Simulation summary

* amorphous InGaZnO4, Ga atom (bonded to 4 O; 2.50 Å from the defect) at an O vacancy holding one H (charge -1; as H on metal; the missing O was bonded to 1 In, 1 Ga and 1 Zn; nearest metals Zn at 2.0 Å, In at 2.1 Å, Ga at 2.2 Å, Ga at 2.6 Å and Ga at 2.9 Å): r²SCAN (remark: not checked against measurements; a learned potential made the glass; it may ionize in a larger cell; metals trap two of the electrons, and in HSE06 such forms are almost never as stable as charge +1; without the cell's charged background, about 0.2 eV higher per unit of positive charge; with the core hole its sign may differ) Ga 1s binding energy shift without final-state effects, relative to the Ga average in the defect-free film -0.24 eV, initial-state chemical shift of the Ga 1s XPS binding energy from the same atom's defect-free value -0.20 eV
* amorphous In-Ga mixed oxide with a molar In-to-Ga ratio of 1:5, Ga atom (bonded to 5 O; 3.99 Å from the defect) at an O vacancy holding one H (charge +1; as H on metal; the missing O was bonded to 3 Ga; nearest metals Ga at 2.0 Å, Ga at 2.2 Å, Ga at 2.7 Å, Ga at 3.0 Å and Ga at 3.3 Å): r²SCAN (remark: not checked against measurements; a learned potential made the glass; includes a lasting rearrangement of the glass; without the cell's charged background, about 0.2 eV higher per unit of positive charge; with the core hole its sign may differ) Ga 1s binding energy shift without final-state effects, relative to the Ga average in the defect-free film 0.09 eV, initial-state chemical shift of the Ga 1s XPS binding energy from the same atom's defect-free value 0.23 eV
* amorphous InGaZnO_x (In/Ga/Zn molar ratio 1/3/2), Ga atom (bonded to 4 O; 2.84 Å from the defect) at interstitial H (charge -1; as H on metal; nearest metals Zn at 1.7 Å, Zn at 1.7 Å, Ga at 2.8 Å, Ga at 3.0 Å and Ga at 3.4 Å): r²SCAN (remark: not checked against measurements; a learned potential made the glass; usually not the lowest form at this charge; without the cell's charged background, about 0.2 eV higher per unit of positive charge; with the core hole its sign may differ) Ga 1s binding energy shift without final-state effects, relative to the Ga average in the defect-free film -0.04 eV, initial-state chemical shift of the Ga 1s XPS binding energy from the same atom's defect-free value -0.10 eV
* amorphous In-Ga oxide (In:Ga = 1:1), Ga atom (bonded to 4 O; 3.52 Å from the defect) at interstitial H (charge +1; as a hydroxyl; nearest metals In at 2.6 Å, Ga at 2.8 Å, In at 2.8 Å, Ga at 3.0 Å and Ga at 3.0 Å): r²SCAN (remark: not checked against measurements; a learned potential made the glass; without the cell's charged background, about 0.2 eV higher per unit of positive charge; with the core hole its sign may differ) Ga 1s binding energy shift without final-state effects, relative to the Ga average in the defect-free film 0.25 eV, initial-state chemical shift of the Ga 1s XPS binding energy from the same atom's defect-free value 0.22 eV
* amorphous InGaZnO_x (In/Ga/Zn molar ratio 1/4/1), Ga atom (neighbours O at 1.83, 1.85 and 1.86 Å; H at 1.70 Å; nearest metal Ga at 2.99 Å; 1.7 Å from the defect) at an O vacancy holding one H (charge +1; as H on metal; the missing O was bonded to 1 In and 2 Ga; nearest metals Ga at 1.7 Å, Ga at 1.9 Å, In at 2.2 Å, Ga at 3.4 Å and In at 3.4 Å): r²SCAN (remark: not checked against measurements; a learned potential made the glass; without the cell's charged background, about 0.2 eV higher per unit of positive charge; with the core hole its sign may differ) Ga 1s binding energy shift without final-state effects, relative to the Ga average in the defect-free film 0.85 eV, initial-state chemical shift of the Ga 1s XPS binding energy from the same atom's defect-free value 0.67 eV
* amorphous Ga-Zn mixed oxide with a molar Ga-to-Zn ratio of 5:1, Ga atom (bonded to 4 O; 3.59 Å from the defect) at an O vacancy holding one H (charge +1; as H on metal; the missing O was bonded to 3 Ga; nearest metals Ga at 2.0 Å, Ga at 2.4 Å, Ga at 2.5 Å, Ga at 3.1 Å and Zn at 3.5 Å): r²SCAN (remark: not checked against measurements; a learned potential made the glass; without the cell's charged background, about 0.2 eV higher per unit of positive charge; with the core hole its sign may differ) Ga 1s binding energy shift without final-state effects, relative to the Ga average in the defect-free film -0.59 eV, initial-state chemical shift of the Ga 1s XPS binding energy from the same atom's defect-free value 0.01 eV